Calculations on Rb2Si2O5 [C2/c] with r2SCAN yield a V/N of 17 Å3/atom.
With r2SCAN+rVV10, we obtain for C5H5NICl [P-1, No. 2] an electron occupation of the 2p subshell per carbon atom of 2.6, a barycentre of the filled part of the C 2p band referenced to the valence band edge E_v of -5.93 eV, an electron occupation of the 1s subshell per hydrogen atom of 0.6, a barycentre of the filled part of the H 1s band referenced to the valence band edge E_v of -7.04 eV, an electron occupation of the 2p subshell per nitrogen atom of 3.1 and a barycentre of the filled part of the N 2p band referenced to the valence band edge E_v of -7.21 eV.